Calculated properties

formula & system & functional & remark & result \\
\hline
OH-terminated amorphous SiO$_{2}$ (4.1 OH nm⁻²) & H2 adsorbed on a full inhibitor layer of HCOOH (bound by HCOOH + OH* → CHO2* + H2O; 4.1 per nm²), 1.45 nm² surface unit cell, gas-phase pressure of 10 Pa & transition-state theory on rev-vdW-DF2//r2SCAN+rVV10 & r2SCAN+rVV10 missed its lab check on layers' densities and losses; one patch of a glass that a learned potential made; the slab has a lower form & log10(θ) at adsorption-desorption equilibrium for the intact molecule, 250 °C, reactions ignored -7.6 \\
amorphous HfO2 with 6.7 OH per nm² & trichloro(cyclopentadienyl)hafnium adsorbed on a full inhibitor layer of (dimethylamino)trimethylsilane (bound by SiMe3(NMe2) + H* → SiC3H9* + C2H7N; 2.5 per nm²), less one molecule per cell,, 1.19 nm² cell, gas at 10 Pa & transition-state theory on optB88-vdW//r2SCAN+rVV10 & not checked against measurements; one patch of a glass that a learned potential made; with estimated vibrations & log10(θ) at adsorption-desorption equilibrium for the intact molecule, 250 °C, reactions ignored -2.8 \\
clean Ru(0001) & bis(cyclopentadienyl)ruthenium adsorbed on a full inhibitor layer of butylphosphonic acid (bound by BuPO3H2 → PC4H10O3* + ½ H2; 5.7 per nm²), 1.57 nm² surface unit cell, gas-phase pressure of 10 Pa & transition-state theory on rev-vdW-DF2//r2SCAN+rVV10 & not checked against measurements; the reference layer relaxed to a lower form; with estimated vibrations & log10(θ) at adsorption-desorption equilibrium for the intact molecule, 250 °C, reactions ignored -7.4 \\
OH-terminated amorphous Al$_{2}$O$_{3}$ (7.2 OH nm⁻²) & Mo(CO)6 adsorbed on a full inhibitor layer of butylamine (bound by BuNH2 + OH* → C4H10N* + H2O; 3.6 per nm²), 1.11 nm² surface unit cell, gas-phase pressure of 10 Pa & transition-state theory on rev-vdW-DF2//r2SCAN+rVV10 & not checked against measurements; one patch of a glass that a learned potential made; the slab has a lower form; with estimated vibrations & log10(θ) at adsorption-desorption equilibrium for the intact molecule, 250 °C, reactions ignored -10.4 \\
a-Si$_{3}$N$_{4}$ surface bearing 4.3 NH$_{2}$ groups and 4.3 NH groups per nm² & MoO2Cl2 adsorbed on a full inhibitor layer of 2,2,6,6-tetramethyl-3,5-heptanedione (enol) (bound by Hthd + NH2* → C11H19O2* + NH3; 1.7 per nm²), less one molecule per cell,, 1.16 nm² surface unit cell, gas-phase pressure of 10 Pa & transition-state theory on rev-vdW-DF2//r2SCAN+rVV10 & not checked against measurements; one patch of a glass that a learned potential made; the reference layer relaxed to a lower form; the slab has a lower form; with estimated vibrations & log10(θ) at adsorption-desorption equilibrium for the intact molecule, 400 °C, reactions ignored -6.2 \\
clean Mo(110) & tricarbonyl(cycloheptatriene)molybdenum adsorbed on a full inhibitor layer of 3-hexyne (bound by hexyne → C6H9* + ½ H2; 3.3 per nm²), less one molecule per cell,, 1.54 nm² surface unit cell, gas-phase pressure of 10 Pa & transition-state theory on optB88-vdW//r2SCAN+rVV10 & not checked against measurements; with estimated vibrations & log10(θ) at adsorption-desorption equilibrium for the intact molecule, 250 °C, reactions ignored -8.9 \\
clean W(110) & 1-hexyne adsorbed, 1.13 nm² surface unit cell, gas-phase pressure of 10 Pa & transition-state theory on rev-vdW-DF2//r2SCAN+rVV10 & this method missed its lab check on desorption & log10(θ) at adsorption-desorption equilibrium for the intact molecule, 250 °C, reactions ignored 0.0 \\